| formula | case | method | remark | result |
|---|---|---|---|---|
| a Si dangling bond (backed by three O) near the interface of nitrided SiO2 on Si0.75Ge0.25(110) strained to Si | 6.1 Å into the amorphous SiO2 from interface 1 | DFT-r2SCAN | one site in one model; one charge is only metastable; the same calculation in HSE06 missed its lab check | E(+1/0) − EV, with EV of Si₀.₇₅Ge₀.₂₅ -0.17 eV |
| near-interface Ge vacancy in a pseudomorphic Si₀.₇₅Ge₀.₂₅/Si(001) heterostructure | 2.1 Å into the Si0.75Ge0.25 from interface 1, at a site bonded to 4 Si | HISS | one site in one model; one charge is only metastable; a nearby site is lower; a lower state of another sort isn't counted; the same calculation in HSE06 missed its lab check | E(+2/+1) − EV, with EV of Si₀.₇₅Ge₀.₂₅ -0.11 eV |
| interstitial H near the interface of HfO2/SiO2 on Si0.75Ge0.25(001) strained to Si | 0.4 Å into the Si0.75Ge0.25 from interface 4, the lower (001) face of Si0.75Ge0.25 against SiO2, bonded to 2 Si at charge +1, bonded to 1 Si at charge -1 | DFT-HSE06 | one site in one model; one charge is only metastable; its depth differs with its charge; this method missed its lab check | E(0/-1) − EV, with EV of Si₀.₇₅Ge₀.₂₅ -0.81 eV; (0/-1) charge transition level below the CBM of Si₀.₇₅Ge₀.₂₅ 1.73 eV; Fermi level above the amorphous HfO₂ VBM at which charge states 0 and -1 have equal formation energy 2.69 eV; E_CBM(a-HfO₂) − ε(0/-1) 2.86 eV; Fermi level above the amorphous SiO₂ VBM at which charge states 0 and -1 have equal formation energy 3.26 eV; E_CBM(a-SiO₂) − ε(0/-1) 4.21 eV |